DFT results

[r²SCAN+rVV10] pristine Cu(111), HfCl4 adsorbed on a full inhibitor layer of CF3C2H4SH (bound by CF3C2H4SH → C3H4SF3* + ½ H2; 6.1 per nm²), 1.48 nm² cell: d_min(Cl_molecule–F_inhibitor) = 3.26 Å, vertical distance of the precursor's Hf above the undisturbed layer's highest heavy atom = 3.1 Å, q_Bader of the adsorbed molecule = 0.03 e
[r²SCAN+rVV10] pristine Ru(0001), HfCl4 adsorbed on a full inhibitor layer of CF3C2H4SH (bound by CF3C2H4SH → C3H4SF3* + ½ H2; 5.7 per nm²), 1.57 nm² cell: d_min(Cl_molecule–F_inhibitor) = 3.25 Å, vertical distance of the precursor's Hf above the undisturbed layer's highest heavy atom = 3.0 Å, q_Bader of the adsorbed molecule = 0.03 e